Simulation summary

Calculations on molybdenum ditelluride (MoTe2) (No. 187) (+2% (0001) biaxial strain) with HSE06 yield a theoretical bandgap energy of 1.29 eV. Experiment gives unstrained MoTe2 (phase not stated) a band gap of 1.0 eV (approximate). With PBEsol, we obtain for InGa2NAs2 (No. 44) a theoretical bandgap energy of 0.00 eV. With DD-PBE0, we obtain for ordered Cd0.5Zn0.5Te (No. 8) a theoretical bandgap energy of 1.57 eV. Calculations on CdTl4P4S (R3m) (at 1.5 GPa) with HSE06 yield a theoretical bandgap energy of 0.00 eV. Calculations on BaSr5S2Se4 (No. 8) with PBEsol yield a theoretical bandgap energy of 2.00 eV. With WC, we obtain for RbInSbH (No. 156) (constrained to the RbGaSbH lattice) a theoretical bandgap energy of 1.17 eV. With HSE06, we obtain for Th2N2Se (No. 164) (+2% [1-100] uniaxial strain) a theoretical bandgap energy of 2.39 eV. Calculations on Ca3Al2As4 (No. 15) with DSH yield a theoretical bandgap energy of 1.88 eV. Calculations on ordered Sc0.5In0.5N (No. 59) (at 6 GPa) with HLE17 yield a theoretical bandgap energy of 2.13 eV. Calculations on ordered GaP0.8Sb0.2 (No. 44) with r²SCAN+D3(BJ) yield a theoretical bandgap energy of 0.98 eV. Calculations on Mg2Pb2SnS5 (No. 160) with HISS yield a theoretical bandgap energy of 0.90 eV. Calculations on ordered RuSi0.5Ge1.5 (No. 156) (constrained to the Sn2SiGe3 lattice) with HSEsol+SOC yield a theoretical bandgap energy of 0.00 eV. With PBEsol, we obtain for ordered Ta0.5Nb0.5As2 (No. 8) (-1.5% [001] uniaxial strain) a theoretical bandgap energy of 0.00 eV. With HSEsol, we obtain for CoNi2Ga (P4/mmm) (-3% uniaxial strain along [001]) a theoretical bandgap energy of 0.00 eV. Calculations on Ge2Sn3S4Se6 (P3m1) with rVV10 yield a theoretical bandgap energy of 0.00 eV. With BLYP, we obtain for RbAuS2 (Pmmm) a theoretical bandgap energy of 0.45 eV.